First-principles data

r²SCAN run on beta-MoSi2 [P6222], (0001) surface, 4.4 Å film finished: work function = 4.21 eV; vs experiment: MoSi2 (I4/mmm): work function = 4.73 eV
LDA run on Co1 Ni3 Si2 (010) [P2_1/m], film thickness 5.5 Å finished: work function = 5.08 eV
WC run on ordered W0.5Mo0.5 (010) [Cmmm], film thickness 8.9 Å finished: work function = 4.85 eV
PBE run on Co1 Ge1 Ru1 Zn1 (110) [F-43m], film thickness 6.2 Å finished: work function = 4.44 eV